DFT results

Q: What does HSE06 give for Lu₂SiSe (R3̄m, No. 166)?
A: The electronic density of states near the Fermi level (within about 0.2 eV) is 0.125 states/eV per atom, the VRH shear modulus G is 49.42 GPa, the Young's modulus E in the Hill approximation is 120.0 GPa, the elastic stiffness c11 is 129.0 GPa, the elastic stiffness c12 is 36.31 GPa and the elastic stiffness c13 is 42.42 GPa.